Computed values

Zr(NMe2)4 adsorbed on fluorinated anatase TiO2(101), with 5.2 terminal F and 5.2 bridging F per nm², coverage 0.86 per nm², reacted: ZrC8H24N4F (with F from the surface, on F and Ti); RPBE-D3//r2SCAN+rVV10 (remark: not checked against measurements; other products may be lower); E_ads for reactive adsorption from the gas phase (negative if exothermic): -1.74 eV
MoO2Cl2 adsorbed on OH-terminated Si(111), with one OH on each top Si atom, coverage 0.87 per nm², reacted: split into MoOCl2 (on O) and O (on Si), 1 Mo-O bond opened; HSE06-D3//r2SCAN+rVV10 (remark: not checked against measurements; an idealized termination; other products may be lower); E_ads for reactive adsorption from the gas phase (negative if exothermic): -2.15 eV